compound & system & functional & remark & log10 of the uptake rate on oxidised Co over that on HfO2 (250 °C) & log10 of the uptake rate on oxidised Co over that on HfO2 (400 °C) & log10 of the uptake rate on oxidised Co over that on HfO2 (550 °C) \\
\hline
wurtzite CoO(0001) with 5.7 bridging OH per nm² (a model of cobalt's native oxide) versus amorphous HfO2 with 6.7 OH per nm² & initial uptake of MoO2Cl2 with no inhibitor, precursor partial pressure 10 Pa & transition-state theory on rev-vdW-DF2//r2SCAN+rVV10 (no better than guessing on published processes) & this method missed its lab check on sticking probabilities; first steps on ideal surfaces, not a film's selectivity; one patch of a glass that a learned potential made; this approach missed its lab check on selectivity; this method nearly closes the oxide's gap; uptake on oxidised Co may be too high & 0.0 & 0.1 & 0.4 \\